At the r2SCAN level, YAgGe2S4 (P2/m, No. 10) (remark: doubtful) shows a mean high-frequency relative permittivity of 11.99 and a zero-frequency electronic refractive index (directional average) of 3.462.